Crystal & Symmetry & System & Theory & Remark & Result \\
\hline
4H-SiC & - & O at an interstitial site neighboring substitutional Mg on the Si site, 4H polytype, charge -1, Cs symmetry, local vibrational mode: the highest of 2, mainly a stretch of C-O & DFT (r2SCAN) & - & mode KE fraction on one C (1.36 Å from defect O) 0.50; mode kinetic energy fraction on the defect O 0.48; tilt of the defect O atom's oscillation direction away from the c-axis 27 degrees \\
HfO2 & Pca21 & Y on Hf's site next to interstitial H, charge -2, C1 symmetry, local vibrational mode: the 2nd highest of 3 & DFT (r2SCAN) & - & mode kinetic energy fraction on the defect H 0.95 \\
diamond-cubic Ge & Fd-3m & Li at an interstitial site neighboring B at a substitutional site, at the measured lattice, charge 0, C3v symmetry, local vibrational mode: the 4th highest of 4 & DFT (r2SCAN) & may depend on the cell's size and k-points & mode kinetic energy fraction on the defect Li 0.77; maximum kinetic energy distribution (KED) fraction among the 3 germanium atoms 2.53 Å from the defect's lithium 0.04; fraction of the mode's kinetic energy on a Ge atom 2.53 Å from the defect's Li atom (2nd largest fraction among 3 such atoms) 0.03; mode kinetic energy fraction on the defect B 0.03; fraction of the mode's kinetic energy on a Ge atom 2.53 Å from the defect's Li atom (3rd largest fraction among 3 such atoms) 0.03; maximum kinetic energy distribution (KED) fraction among the 3 germanium atoms 2.20 Å from the defect's boron 0.02 \\
α-GaN & - & Be at an interstitial site neighboring substitutional Zn on the Ga site, charge +1, Cs symmetry, local vibrational mode: the 4th highest of 7, mostly of atoms other than the defect's Be, in a phonon gap & DFT (r2SCAN) & - & fraction of the mode's kinetic energy on an N atom 1.65 Å from the defect's Be (larger fraction of 2 such atoms) 0.28; mode kinetic energy fraction on N at 1.65 Å from the defect Be atom (lower value of 2 such neighbors) 0.28; modal KE fraction (N neighbour, 1.75 Å from defect Be) 0.22; mode kinetic energy fraction on the defect Be 0.09; squared amplitude of the normalised mass-weighted eigenvector on a Ga atom 2.27 Å from the defect Be, larger of 2 such values 0.02; kinetic energy fraction of the mode localized on the smaller contributor of the 2 Ga neighbors at 2.27 Å from the defect Be 0.02 \\
cubic Y$_{2}$O$_{3}$ & Ia-3 & O interstitial neighboring H at an interstitial site, charge +1, C1 symmetry, local vibrational mode: the 2nd highest of 4, a bend or wag of H across its bond to O & DFT (r2SCAN) & the structure may be metastable in r2SCAN & mode kinetic energy fraction on the defect H 0.94; modal KE fraction (O neighbour, 0.99 Å from defect H) 0.02; displacement angle θ relative to ⟨100⟩ (defect H) 24 degrees \\
tungstenite (WS$_{2}$) & P6$_{3}$/mmc & substitutional Nb on the W site neighboring substitutional N on the S site, 2H polytype, at the measured lattice, charge 0, Cs symmetry, local vibrational mode: the 2nd highest of 5 & DFT (r2SCAN) & - & mode kinetic energy fraction on the defect N 0.93; mode KE fraction on one Nb (2.04 Å from defect N) 0.03; tilt of the defect N atom's oscillation direction away from the c-axis 70 degrees \\
zinc-blende ZnS & F-43m & H at an interstitial site neighboring substitutional Al on the Zn site, charge 0, C3v symmetry, local vibrational mode: the 4th highest of 5, in a phonon gap & DFT (r2SCAN) & - & modal KE fraction (S neighbour, 2.58 Å from defect Al) 0.28; mode kinetic energy fraction on the defect Al 0.14; largest single-atom fractional contribution to the kinetic energy of the mode among 3 nearby zinc atoms 0.07; modal KE fraction (nearby Zn, 2nd highest value of 3) 0.07; fraction of the mode's kinetic energy on a nearby Zn atom (3rd largest contribution among 3 such atoms) 0.07; proportion of the vibrational mode's kinetic energy carried by an S neighbour 2.31 Å away from the Al of the defect (greatest share of 3 such neighbours) 0.05 \\
zinc-blende GaAs & F-43m & substitutional O on the As site neighboring substitutional Be on the Ga site, charge 0, C3v symmetry, local vibrational mode: the 2nd highest of 3, 2-fold degenerate & DFT (r2SCAN) & - & mode kinetic energy fraction on the defect O 0.92; maximum kinetic energy distribution (KED) fraction among the 3 gallium atoms 2.02 Å from the defect's oxygen 0.02; fraction of the mode's kinetic energy on a Ga atom 2.02 Å from the defect's O atom (2nd largest fraction among 3 such atoms) 0.02; fraction of the mode's kinetic energy on a Ga atom 2.02 Å from the defect's O atom (3rd largest fraction among 3 such atoms) 0.02 \\
2H-WSe$_{2}$ & - & vacancy on the Se sublattice neighboring substitutional N on the Se site, 2H polytype, at the measured lattice, charge 0, C1 but nearly C3v symmetry, local vibrational mode: the 3rd highest of 3 & DFT (r2SCAN) & - & mode kinetic energy fraction on the defect N 0.83; squared amplitude of the normalised mass-weighted eigenvector on a W atom 1.95 Å from the defect N, larger of 2 such values 0.06; kinetic energy fraction of the mode localized on the smaller contributor of the 2 W neighbors at 1.95 Å from the defect N 0.06; mode KE fraction on one W (1.94 Å from defect N) 0.04; tilt of the defect N atom's oscillation direction away from the c-axis 4 degrees \\
zinc-blende SiGe & F-43m & B on Ge's site next to interstitial O, an ordered alloy, charge -1, Cs symmetry, local vibrational mode: the 4th highest of 11 & DFT (r2SCAN) & - & mode kinetic energy fraction on the defect B 0.80; mode KE fraction on one Si (2.11 Å from defect B) 0.10; squared amplitude of the normalised mass-weighted eigenvector on a Si atom 2.10 Å from the defect B, larger of 2 such values 0.05; kinetic energy fraction of the mode localized on the smaller contributor of the 2 Si neighbors at 2.10 Å from the defect B 0.04; displacement angle θ relative to ⟨111⟩ (defect B) 26 degrees \\
α-quartz GeO2 & P3121 & Al on Ge's site next to interstitial H, charge 0, C1 symmetry, local vibrational mode: the 6th highest of 6, in a phonon gap & DFT (r2SCAN) & may lie within the host's longitudinal optical band & mode kinetic energy fraction on the defect Al 0.14; fraction of the mode's kinetic energy on an O atom 1.72 Å from the defect's Al (larger fraction of 2 such atoms) 0.13; mode kinetic energy fraction on O at 1.72 Å from the defect Al atom (lower value of 2 such neighbors) 0.13; largest single-atom fractional contribution to the kinetic energy of the mode among 3 nearby germanium atoms 0.09; modal KE fraction (nearby Ge, 2nd highest value of 3) 0.06; fraction of the mode's kinetic energy on a nearby Ge atom (3rd largest contribution among 3 such atoms) 0.03 \\
hexagonal La$_{2}$O$_{3}$ & P-3m1 & O interstitial neighboring substitutional Ge on the La site, charge -1, C1 but nearly Cs symmetry, local vibrational mode: the 2nd highest of 5, mostly of atoms other than the defect's O & DFT (r2SCAN) & the structure may be metastable in r2SCAN; the structure changed as it relaxed & fraction of the mode's kinetic energy on one O atom 2.81 Å from the defect O atom 0.51; fraction of the mode's kinetic energy on one O atom 2.82 Å from the defect O atom 0.24; fraction of the mode's kinetic energy on one O atom 2.88 Å from the defect O atom 0.11; mode KE fraction on one Ge (1.74 Å from defect O) 0.07; fraction of the mode's kinetic energy on one O atom 2.48 Å from the defect O atom 0.02 \\
cubic InP & F-43m & H at an interstitial site neighboring a vacancy on the P sublattice, charge +2, C3v symmetry, local vibrational mode: the highest of 2, mainly a stretch of In-H & DFT (r2SCAN) & - & mode kinetic energy fraction on the defect H 0.99; displacement angle θ relative to ⟨111⟩ (defect H) 0 degrees \\